When C9H9BrCuN5 (P-1) is calculated with r²SCAN+rVV10, the electron density-of-states effective mass is 3.1 m_e, the N_C (300 K) is 1.4e+20 per cm³, the E_CB2 − E_CB1 is 0.28 eV, the valence-band hole effective mass is 18 m_e, the effective hole mass for density of states calculations is 13 m_e and the hole effective density of states (Nv) at room temperature is 1.2e+21 per cm³. We ran r2SCAN on Pb4Ga4GeS12 (P-421c) and found that its electron density-of-states effective mass is 2.2 m_e, its N_C (300 K) is 8.2e+19 per cm³, its E_CB2 − E_CB1 is 0.00 eV, its valence-band hole effective mass is 7.8 m_e, its effective hole mass for density of states calculations is 7.3 m_e and its hole effective density of states (Nv) at room temperature is 5e+20 per cm³.